Ag2HPO4 [P3112] by r2SCAN shifted to the HSE06 gap → direct absorption onset at α = 1 μm⁻¹ 3.58 eV, calculated offset of the absorption onset above the band gap 0.65 eV, direct absorption onset at α = 10 μm⁻¹ 4.34 eV, coefficient of direct absorption for 589 nm light 0.00 per μm, limiting efficiency of a 0.5-micrometre-thick solar cell based on the direct absorption spectrum 1.2 %
La3Pd2Au4 [#12] by r²SCAN → V_zz(Pd) 11.8 ×10²¹ V/m², quadrupole asymmetry parameter for palladium 0.99, Pd NQCC (absolute value) 189 MHz, highest nuclear quadrupole resonance frequency of palladium 50.0 MHz
C14H15BrN2O [#4] by r2SCAN+rVV10 → Br NQCC (absolute value) 551 MHz, highest nuclear quadrupole resonance frequency of bromine 276 MHz
CuPaS3 [#63] by r²SCAN → n-type DOS effective mass 20 m_0, electron effective density of states (Nc) at 300 K 2.3e+21 per cm³, energy difference between the first and second conduction bands 0.00 eV, hole effective mass 0.33 m_0, m_h* (DOS) 0.44 m_0, N_v at 300 K 7.2e+18 per cm³
Ba12PdAu6 [#148] by r²SCAN → V_zz(Pd) -4.67 ×10²¹ V/m², quadrupole asymmetry parameter for palladium 0.00, Pd NQCC (absolute value) 74.5 MHz, highest nuclear quadrupole resonance frequency of palladium 22.3 MHz
V2Mn3Ga [#65] by r²SCAN → C44 108 GPa, C55 103 GPa, C66 47.6 GPa
Sr2HfGeO6 [#123] by r2SCAN shifted to the HSE06 gap → n_⊥c (λ = 589 nm) 1.98, real part of the refractive index for E ∥ c at 589 nm 1.97
La4PdAl12 [#229] by r²SCAN → incompressibility 76 GPa
MnZrBr6 [P-31c] by r2SCAN+U+rVV10 → effective hole mass parallel to the ab plane 6.3 m_0, c-axis hole effective mass 46 m_0
HfNi9Si2 [#123] by r²SCAN → mean interband ε″ (800–2500 nm) 46
TiMn4Co10Ga5 [#166] by r²SCAN → mean Bader atomic volume of titanium 8.9 Å³, mean Bader atomic volume of manganese 10.4 Å³, mean Bader atomic volume of cobalt 12.3 Å³, mean Bader atomic volume of gallium 11.9 Å³
CaMg3Au [#11] by r²SCAN → L* 89, CIELAB a* 0.00, CIE 1976 b* coordinate 2, CIELAB chroma C* 2